At the r2SCAN+rVV10 level, Pm-3m SmRh(111) on Pnma GeS(100) (remark: this method failed a lab check: work of separation) shows a work of separation of 2.11 J/m².
At the r2SCAN+rVV10 with HSE06 band edges level, the SrO(100)/MgIn2S4(100) heterojunction shows a valence offset (film less substrate) of -0.27 eV and a conduction offset (film less substrate) of 1.78 eV.
According to r2SCAN with HSE06 band edges, a-SiO2 covered by Y3Ni (remark: a learned potential made the glass; doubtful) has a hole barrier of 5.958 eV.
According to r2SCAN+rVV10, P3121 Te(10-10) on I41/amd LuPO4(100) has a work of separation of 0.38 J/m², a shortest distance across of 3.29 Å and an interface dipole of -0.86 eV.
At the HSE06 + SOC level, Al0.9375Ga0.0625N/Al0.3125Ga0.6875N, strained to AlN (0001) shows an electron barrier from the first layer into the second of -0.909 eV, a computed first layer's gap of 5.474 eV and a computed second layer's gap of 3.965 eV.
At the r2SCAN with HSE06 band edges level, diamond(111) covered by LaTe (remark: this method failed its lab check) shows an electron barrier of 3.76 eV and a hole barrier of 1.53 eV.
According to r2SCAN+rVV10, Sb(0001) on LaGaO3(120) (orthorhombic perovskite structure) has a spacing of 1.98 Å.
At the r2SCAN+rVV10 level, a film of hexagonal YSi2(11-20) on HgF2(111) (remark: this method failed a lab check: work of separation) shows a work of separation of 1.93 J/m².